{"compound": "TaNb₅Se₈", "space_group": "No. 6", "system": "(10-1) face", "method": "DFT (r2SCAN)", "surface energy γ [J m-2]": 0.61}
{"compound": "BaSr₃Cu₁₂O₁₆", "space_group": "No. 71", "system": "(012) face", "method": "DFT (r2SCAN)", "surface energy γ [J m-2]": 0.89}
{"compound": "Pt₅In₃", "space_group": "No. 160", "system": "(10-14) face", "method": "DFT (r2SCAN)", "surface energy γ [J m-2]": 1.26}
{"compound": "InAlO3", "space_group": "P63/mmc", "system": "(21-30) surface", "method": "DFT (r2SCAN)", "surface energy γ [J m-2]": 1.44}
{"compound": "tribarium silicate", "space_group": "No. 140", "system": "(301) face", "method": "DFT (r2SCAN)", "remark": "may be polar", "surface energy γ [J m-2]": 0.89}
{"compound": "CuAu", "space_group": "No. 141", "system": "(111) face", "method": "DFT (r2SCAN)", "surface energy γ [J m-2]": 1.22}
{"compound": "Nb3Ir2SnO", "space_group": "Fd-3m", "system": "(100) surface", "method": "DFT (r2SCAN)", "surface energy γ [J m-2]": 1.92}
{"compound": "Mg₅InAl₉Te₂₀", "space_group": "No. 82", "system": "(212) face", "method": "r2SCAN+rVV10", "surface energy γ [J m-2]": 0.56}
{"compound": "CuTcO₄", "space_group": "No. 227", "system": "(110) face", "method": "r2SCAN+U+rVV10", "surface energy γ [J m-2]": 0.34}
{"compound": "B₂AsP", "space_group": "No. 115", "system": "(211) face", "method": "r2SCAN+rVV10", "remark": "may be polar", "surface energy γ [J m-2]": 2.06}
{"compound": "CaLaMgTaO₆", "space_group": "No. 7", "system": "(101) face", "method": "DFT (r2SCAN)", "surface energy γ [J m-2]": 1.47}
{"compound": "Ta₅H₄S₂", "space_group": "No. 139", "system": "(001) face", "method": "DFT (r2SCAN)", "surface energy γ [J m-2]": 0.22}
{"compound": "Ta₂WS₆", "space_group": "No. 12", "system": "(001) face", "method": "DFT (r2SCAN)", "surface energy γ [J m-2]": 0.05}
{"compound": "PbLu₂Se₄", "space_group": "No. 62", "system": "(001) face", "method": "r2SCAN+rVV10", "surface energy γ [J m-2]": 0.68}
{"compound": "BaHgSe₂", "space_group": "No. 29", "system": "(210) face", "method": "r2SCAN+rVV10", "surface energy γ [J m-2]": 0.53}
{"compound": "ScWC₂", "space_group": "No. 62", "system": "(111) face", "method": "DFT (r2SCAN)", "surface energy γ [J m-2]": 2.27}
{"compound": "BeSiB2P4", "space_group": "I-4", "system": "(112) surface", "method": "DFT (r2SCAN)", "remark": "may be polar", "surface energy γ [J m-2]": 1.72}
{"compound": "HfZrN₂", "space_group": "No. 194", "system": "(20-21) face", "method": "DFT (r2SCAN)", "surface energy γ [J m-2]": 2.26}
{"compound": "InGaI4", "space_group": "Pnna", "system": "(121) surface", "method": "r2SCAN+rVV10", "surface energy γ [J m-2]": 0.17}
{"compound": "Bi₈In₃RuTa₃WO₂₈", "space_group": "No. 1", "system": "(010) face", "method": "DFT (r2SCAN)", "remark": "may be polar", "surface energy γ [J m-2]": 0.86}
{"compound": "Y₅ZrN₆", "space_group": "No. 194", "system": "(0001) face", "method": "DFT (r2SCAN)", "surface energy γ [J m-2]": 2.36}
{"compound": "Na₂Li₃Fe₅O₁₀", "space_group": "No. 33", "system": "(010) face", "method": "r2SCAN+U+rVV10", "surface energy γ [J m-2]": 1.38}
{"compound": "La4CuAlAs2F2", "space_group": "P63/mmc", "system": "(0001) surface", "method": "DFT (r2SCAN)", "surface energy γ [J m-2]": 0.56}
{"compound": "K7Na", "space_group": "Fm-3m", "system": "(110) surface", "method": "DFT (r2SCAN)", "surface energy γ [J m-2]": 0.14}